Computed values

vdW-DF3-opt1 predicts that body-centered cubic V has a density of states within about 0.4 eV of the Fermi energy of 1.671 states/eV per atom.
HSE12s gives Al at the Ni position in hexagonal Sr2NiCuSb2 (P-6m2) (site fraction 1/4) (remark: doubtful) a density of states within about 0.4 eV of the Fermi energy of 0.190 states/eV per atom.
r2SCAN+SOC gives Zr substituting for W in Nb5WC3 (P3m1) (1 in 4) a density of states within about 0.4 eV of the Fermi energy of 0.401 states/eV per atom.
mBEEF predicts that a neutral Yb vacancy in tetragonal YbMn2Ge2 (I4/mmm) (25-site supercell) (remark: 4f moments left out) has a density of states within about 0.4 eV of the Fermi energy of 0.532 states/eV per atom, a spin polarisation in the vicinity of the Fermi level of -34.03 %, a total spin magnetic moment of the cell of 24.8 μB and a largest local spin magnetic moment μ_spin of 2.822 μB.
MS-PBEl gives tetragonal InSn2Te4 (I-42d) a density of states within about 0.4 eV of the Fermi energy of 0.295 states/eV per atom.
rev-vdW-DF2 gives Al at the Cd position in tetragonal Ba2Cd (I4/mmm) (site fraction 1/9) a density of states within about 0.4 eV of the Fermi energy of 0.958 states/eV per atom.
r2SCAN+SOC predicts that Ga at the Sn position in hexagonal Sc5Sn3 (P6_3/mcm) (site fraction 1/12) has a density of states within about 0.4 eV of the Fermi energy of 0.653 states/eV per atom.
DFT (PBEsol) gives N at the C position (site 6 of 6) in trigonal Ti2Mo2AlC3 (P3m1) (5.56% N-doped) a density of states within about 0.4 eV of the Fermi energy of 0.425 states/eV per atom.
mBEEF predicts that tetragonal Fe6PtPdNi4 (P4mm) has a density of states within about 0.4 eV of the Fermi energy of 0.644 states/eV per atom, a spin polarisation in the vicinity of the Fermi level of -53.91 % and a largest local spin magnetic moment μ_spin of 2.990 μB.
DFT-LDA predicts that vanadium at the Pd position in cubic PdSe2 (site fraction 1/8) has a density of states within about 0.4 eV of the Fermi energy of 0.616 states/eV per atom.
hybrid DFT (HSE06) predicts that monoclinic Ta4Nb2TiC7 (Cm) has a density of states within about 0.4 eV of the Fermi energy of 0.291 states/eV per atom.
HISS gives Co at the Ni position in tetragonal BaIrNiSi2 (I-4m2) (site fraction 1/5) a density of states within about 0.4 eV of the Fermi energy of 0.292 states/eV per atom.
vdW-DF-C09 predicts that Cr substituting for Al in NiAl2O4 (I41/amd) (1 in 8) has a density of states within about 0.4 eV of the Fermi energy of 0.536 states/eV per atom, a spin polarisation in the vicinity of the Fermi level of -63.12 % and a largest local spin magnetic moment μ_spin of 2.732 μB.
DFT (r2SCAN) predicts that orthorhombic Ta2Nb10Sn3As (Pmmm) has a density of states within about 0.4 eV of the Fermi energy of 0.936 states/eV per atom.
DFT (r2SCAN) predicts that orthorhombic ZrCoGe (Cmc2_1) has a density of states within about 0.4 eV of the Fermi energy of 0.842 states/eV per atom.
HISS predicts that a neutral Ti vacancy in tetragonal ordered Zr0.5Ti0.5Fe (P4/mmm) (32-site supercell) (remark: doubtful: the average over energy may be far from the value at the Fermi level itself, and can even change the other way) has a density of states within about 0.4 eV of the Fermi energy of 0.265 states/eV per atom.
DFT (PBEsol) gives Ti at the W position in trigonal TaWMo3N5 (P3m1) (site fraction 1/4) a density of states within about 0.4 eV of the Fermi energy of 0.457 states/eV per atom.
r2SCAN+SOC predicts that Sc at the Ta position in monoclinic Ta2W3Mo2 (C2/m) (25% Sc-doped) has a density of states within about 0.4 eV of the Fermi energy of 0.522 states/eV per atom.
SCAN+rVV10 gives Sn at the In position in hexagonal InBi (P-6m2) (site fraction 1/18) (remark: doubtful: the cells may differ in a second way, such as a distortion that only some of them made, so their differences needn't come from the stated change) a density of states within about 0.4 eV of the Fermi energy of 0.483 states/eV per atom.
hybrid DFT (HSE06) gives Sr substituting for Ba in BaGa4 (I4/mmm) (1 in 5) a density of states within about 0.4 eV of the Fermi energy of 0.209 states/eV per atom.
GAM gives cubic MgFe2 (Fd-3m) a density of states within about 0.4 eV of the Fermi energy of 0.961 states/eV per atom, a spin polarisation in the vicinity of the Fermi level of -62.94 % and a largest local spin magnetic moment μ_spin of 2.725 μB.
TM predicts that Ga at the Pt position (4-fold site) in tetragonal La2IrPt3Si4 (P-4m2) (site fraction 1/12) has a density of states within about 0.4 eV of the Fermi energy of 0.473 states/eV per atom.
MN15-L gives Sb at the Te position (site 1 of 2) in trigonal NbW3Se6Te2 (P3m1) (site fraction 1/8) a density of states within about 0.4 eV of the Fermi energy of 0.347 states/eV per atom.
LAK gives orthorhombic In2NSb (Pmc2_1) a density of states within about 0.4 eV of the Fermi energy of 0.161 states/eV per atom.